- LuO2 [C2/m], Sc substituting for Lu, 1 in 8: SCAN+rVV10 calculated widest gap near the Fermi level 4.216 eV, calculated gap between filled and empty levels 4.216 eV
- MgLaIrGe$_{2}$ [I$\bar{4}$m2, No. 119]: r2SCAN+SOC (remark: doubtful: it includes the strain energy of another functional's geometry) formation energy -0.72 eV/atom
- Zr$_{3}$IrGa$_{5}$ (10$\bar{1}$0) [P$\bar{6}$2m, No. 189], 17.2 Å thin film: BEEF-vdW (remark: doubtful: it includes the strain energy of another functional's geometry) surface energy 1.41 J/m2
- InGa3Te3S [P3m1], neutral Ga vacancy (site 2 of 3), 32-atom cell: rVV10 (remark: doubtful) net spin moment of the cell 0.284 μB, largest spin moment on one atom 0.033 μB
- Ni$_{3}$AgAl$_{4}$ [P4/mmm, No. 123], point defect V$_\text{Ni}^{0}$ (site 2 of 2), periodic cell with 32 atoms: DFT (r2SCAN) density of states within about 0.4 eV of the Fermi level 0.333 states/eV per atom
- cubic FeMoO₄ [F4̄3m], W incorporated on the Mo sublattice, 1 in 4: DFT (r2SCAN) lattice constant a 8.492 Å, mean distance from the doped site to its 4 nearest neighbours 1.777 Å, change in volume per atom 0.469 %
- SrIrCoB$_{2}$ (100) [I$\bar{4}$m2, No. 119], 5.6 Å thin film: DFT (LDA) (remark: doubtful: it includes the strain energy of another functional's geometry) surface energy 2.23 J/m2
- ScAgCr2O8 [I-4m2]: hybrid DFT (HSE06) calculated widest gap near the Fermi level 1.765 eV, calculated gap between filled and empty levels 1.765 eV
- TaIr [Pmma, No. 51], point defect Pt$_\text{Ir}$ (site 2 of 2), 1 out of 12: DFT-PBEsol substitution energy -0.23 eV
- CaHfIr [P4/nmm], (100) surface, 6.7 Å film: DFT-PBEsol surface energy 1.40 J/m2
- KZnP (11$\bar{2}$0) [P6$_{3}$/mmc, No. 194], 4.0 Å thin film: GAM (remark: doubtful: it includes the strain energy of another functional's geometry) surface energy 0.33 J/m2
- SrPtAu11 [P-1], neutral H interstitial, 26-atom cell, from the pure elements: DFT-PBEsol formation energy 0.28 eV